When the gas-phase dissociation C4F10 → n-C3F7 + CF3 (parent molecule: decafluorobutane) is calculated with B2GP-PLYP-D3(BJ)//ωB97X-D3(BJ) (remark: not checked against measurements), the bond dissociation energy (BDE) at 0 K is 3.72 eV.